Calculated properties

formula & symmetry & functional & electronic DOS in a window of about ±0.2 eV centered on the Fermi energy [states/eV per atom] & mean magnitude of the group velocity on the Fermi surface [10⁵ m/s] & direction-averaged ω$_{p}$ [eV] & orientation-averaged ρλ product [10⁻¹⁶ Ω m²] \\
\hline
rocksalt tin arsenide & Fm-3m & AM05 & 0.310 & 15.12 & 8.917 & 9.251 \\